| Formula | Space group | Case | Functional | Remark | Result |
|---|---|---|---|---|---|
| Al2PAs | P-4m2 | - | DFT-PBE | - | isotropic shear modulus μ (Hill approximation) 43.38 GPa; VRH Young's modulus 109.1 GPa; C11 141.1 GPa; C12 28.80 GPa; C13 54.83 GPa |
| Al3B5N8 | Imm2 | 1.5 GPa | PBE+D3(BJ) | - | hole effective mass (harmonic mean over directions) 1.469 m₀ |
| MgCdSn2O6 | R3 | - | DFT (LDA) | - | electron effective mass 0.23 m₀ |
| In3GaSe2S2 | R3m | - | r2SCAN+D3(BJ) | - | volume 26.6 Å3/atom |
| RhTe2 | Pnnm | - | PET-OMat-S (machine-learned potential) | - | heat of formation -0.41 eV atom⁻¹ |
| TlAsGe2N4 | I-4 | 2 GPa | DFT (LDA) | - | volume 13.4 Å3/atom |
| CaMg2Bi2 | P-3m1 | +0.5% biaxial strain parallel to (0001) | DFT-r2SCAN | doubtful | electron effective mass 0.30 m₀ |
| InRuSn4 | I4/mcm | - | DFT-PBEsol | without LO-TO splitting | top zone-centre optical mode 171 cm-1 |
| Cr4MnIn | P63mc | - | DFT-PBE | - | volume 13.4 Å3/atom |
| GeSi2N4 | Imma | - | PBEsol+D3(BJ) | - | calculated minimum direct band gap 1.853 eV |
| In2NP | P3m1 | [1-100] axis strained uniaxially by +0.8% | DFT-PBEsol | - | volume 20.2 Å3/atom |
| Sb7GaAs8 | Pm | - | PBE+D4 | - | heat of formation 0.00 eV atom⁻¹ |